First-principles data

compound & system & functional & remark & energy of the heaped or upright form relative to the flat-lying form [eV] \\
\hline
a 5-atom Al cluster on bare RuO2(110) & unreacted with the surface & r2SCAN+rVV10 & this method missed its lab check; a larger cell may hold a lower, longer shape; rests on an intact structure that is metastable against reacting with the surface; the slab's magnetism may be an artefact; the flat form isn't level & 0.83 \\
Zn2/Cu(100) & no chemical reaction with the support & r2SCAN+rVV10 & this method missed its lab check & 1.34 \\
cluster of 6 Re atoms on the bare TaC(100) surface & no chemical reaction with the support & DFT-PBEsol & the same calculation in r2SCAN+rVV10 missed its lab check & 0.36 \\
Fe_4 cluster on the bare WC(0001) surface with W as the outermost layer & no chemical reaction with the support & r2SCAN+rVV10 & this method missed its lab check & 1.76 \\
Bi_3 on clean Si(100)-p(2×2) with buckled dimers & no chemical reaction with the support & r2SCAN+rVV10 & this method missed its lab check & 1.15 \\
2-atom W cluster on bare hexagonal La2O3(0001) & no chemical reaction with the support & HSE06+D3(BJ)//r2SCAN+rVV10 & the same calculation in r2SCAN+rVV10 missed its lab check & 1.86 \\
a 3-atom Pt cluster on W(110), with half a layer of O in threefold hollows (2×1) & unreacted with the surface & RPBE & the same calculation in r2SCAN+rVV10 missed its lab check; rests on an intact structure that is metastable against reacting with the surface & 1.65 \\
a 5-atom Zn cluster on TiN(111), with a full layer of O in the places of the next N & unreacted with the surface & RPBE & the same calculation in r2SCAN+rVV10 missed its lab check; a larger cell may hold a lower, longer shape; an idealized termination & 0.84 \\
4-atom gold cluster supported on β-Si3N4(10-10) bearing 4.5 NH2 and 4.5 NH per square nanometre & no chemical reaction with the support & r2SCAN+rVV10 & this method missed its lab check; may include a change of the surface itself & 0.35 \\
cluster of 6 In atoms on the bare InP(110) surface & no chemical reaction with the support & r2SCAN+rVV10 & this method missed its lab check; the flat form isn't level & 0.54 \\
a 5-atom Al cluster on monolayer 1T-SnS2 & unreacted with the surface & r2SCAN+rVV10 & this method missed its lab check; a larger cell may hold a lower, longer shape; rests on an intact structure that is metastable against reacting with the surface & -0.21 \\
cluster of 2 Mg atoms on the bare GaAs(110) surface & no chemical reaction with the support & r2SCAN+rVV10 & this method missed its lab check & 0.84 \\
a 5-atom Mg cluster on α-cristobalite SiO2(101) with 2.4 OSiMe3 and 2.4 OH per nm² & unreacted with the surface & DFT-PBEsol & the same calculation in r2SCAN+rVV10 missed its lab check; may include a change of the surface itself; an atom lies within the surface; rests on an intact structure that is metastable against reacting with the surface; the flat form isn't level & -0.72 \\
cluster of 4 Cu atoms on the bare monoclinic WO3(001) surface & no chemical reaction with the support & HSE06+D3(BJ)//r2SCAN+rVV10 & the same calculation in r2SCAN+rVV10 missed its lab check; the program warned about an electronic state; the flat form isn't level & -0.20 \\